Calculated properties

a-In–Ga–Zn–O with cation ratio In:Ga:Zn = 1:2:1, Ga atom (bonded to 4 O; 3.52 Å from the defect) at an O vacancy (charge +2; the missing O was bonded to 1 In, 1 Ga and 2 Zn; nearest metals Ga at 2.5 Å, In at 2.6 Å, Zn at 2.6 Å, Zn at 3.4 Å and Ga at 3.5 Å) by HSE06 on r2SCAN geometries (remark: such values missed their lab check; a learned potential made the glass) → quadrupole interaction constant C_Q of the ⁷¹Ga nucleus -22.9 MHz